Simulation summary

LAK on r2SCAN geometries gives an O atom (bonded to 1 In, 2 Ga and 1 Zn; 2.49 Å from the defect) at an O vacancy holding one H (charge -1; as H on metal; the missing O was bonded to 3 Ga; nearest metals Ga at 1.9 Å, Ga at 2.4 Å, Ga at 2.5 Å, Ga at 2.7 Å and Zn at 3.4 Å) in amorphous InGaZnO4 (cooled at 3 K/ps) (remark: such values missed their lab check; a learned potential made the glass; it may ionize in a larger cell; metals trap two of the electrons, and in HSE06 such forms are almost never as stable as charge +1) a ¹⁷O C_Q of 3.43 MHz.